First-principles data

crystal & space group & system & functional & remark & result & expt. \\
\hline
(110) Fe5Ni2PdPt2 surface & P4/mmm & 7.4 Å thick layer & HSE06 & - & total magnetic moment per atom 1.86 μB/atom & - \\
(101) NbRu5Si4 surface & P4/mmm & 8.6 Å thick layer & r2SCAN+rVV10 & - & work function φ 4.31 eV & - \\
(100) Al5BaNiPt surface & Imm2 & 4.1 Å thick layer & r²SCAN & - & electronic DOS in a window of about ±0.2 eV centered on the Fermi energy 0.479 states/eV per atom & - \\
GaSi3C3N & Pm & - & r²SCAN & - & bulk modulus B0 221 GPa & - \\
ordered PtS0.5Se1.5 & Pm & - & r2SCAN+D3(BJ) & - & formation energy from the elements -0.46 eV/atom & - \\
HfCuZn & P31m & Mg substituting for Zn, 1 in 9 & r²SCAN & - & energy of substitution 0.77 eV & - \\
CaMg6Y & P4/mmm & lithium dopant on a magnesium site (LiMg) (site 1 of 2), 1-in-24 replacement & WC & doubtful: it includes the strain energy of another functional's geometry & energy of substitution 0.28 eV & - \\
ordered PtSe1.5Te0.5 & Pm & 2D form, 1 layer thick & r2SCAN+D3(BJ) & - & calculated band-gap energy 1.08 eV & - \\
HfZrS4 & P2/m & - & LDA & doubtful: it includes the strain energy of another functional's geometry & mixing enthalpy with respect to R-3m HfS2 and R-3m ZrS2 0.831 meV per atom & - \\
RuTa6W5 & Immm & - & r²SCAN & - & electronic DOS in a window of about ±0.4 eV centered on the Fermi energy 0.538 states/eV per atom & - \\
(100) Co5Fe2Ti surface & I4/mmm & 9.6 Å thick layer & r²SCAN & doubtful & mean nearest-neighbour distance 2.422 Å; film thickness (nucleus to nucleus) 8.343 Å; minimum distance between any two atoms 2.319 Å & - \\
Ag2Al4Ga & R-3m & lead dopant on a silver site (PbAg), 1-in-8 replacement & rMS-RPBEl & doubtful: it includes the strain energy of another functional's geometry & energy of substitution 1.53 eV & - \\
(010) Fe2GaMn surface & Immm & 4.0 Å thick layer & HSE06 & - & work function φ 4.26 eV & - \\
PdTe & - & (11-20) film, about 10 Å thick, with Fe for the outermost Pd & PBEsol & - & electronic DOS in a window of about ±0.2 eV centered on the Fermi energy 0.772 states/eV per atom; max. atomic spin moment ms 1.835 μB & - \\
Co7Ge6Zr4 & Im-3m & iridium dopant on a cobalt site (IrCo) (6-fold site), 1-in-14 replacement & r²SCAN & - & electronic DOS in a window of about ±0.4 eV centered on the Fermi energy 0.504 states/eV per atom & - \\
Br2K2ORb2 & I4/mmm & neutral vacancy on the oxygen sublattice (VO), relative to the pure elements, supercell of 35 atoms & SevenNet-0 (machine-learned potential) & - & energy of formation 2.49 eV & - \\
TiCu2 & Cmcm & (100) surface, 11.8 Å film & PBEsol & - & work function φ 4.93 eV & - \\
(111) CaF2-type uranium dinitride surface & - & 15.1 Å thick layer & HSE06 & - & E_vac − E_CBM 4.40 eV & - \\
(010) SnTe4Y4 surface & C2/m & 4.3 Å thick layer & PBEsol & - & E_vac − E_CBM 4.20 eV & - \\
(010) AsSeY surface & Pnma & 3.9 Å thick layer & HSE12s & doubtful: it includes the strain energy of another functional's geometry & E_surf 0.54 J/m² & - \\
AgCaSi2Zn & I-4m2 & cadmium dopant on a silver site (CdAg), 1-in-5 replacement & vdW-DF3-opt2 & - & electronic DOS in a window of about ±0.4 eV centered on the Fermi energy 0.193 states/eV per atom & - \\
C3PbSi2 & P3m1 & neutral vacancy on the carbon sublattice (VC) (site 4 of 6), relative to the pure elements, supercell of 36 atoms & rSCAN & doubtful: it includes the strain energy of another functional's geometry & energy of formation 4.09 eV & - \\
HfSe & I41md & bismuth dopant on a hafnium site (BiHf), 1-in-18 replacement & PBEsol & - & energy of substitution 4.00 eV & - \\
(110) IrTi3 surface & Fm-3m & 8.8 Å thick layer & HSE06 & - & calculated band-gap energy 0.00 eV & bulk IrTi3 (A15, Pm-3n): band gap 0 eV (a metal, no gap) \\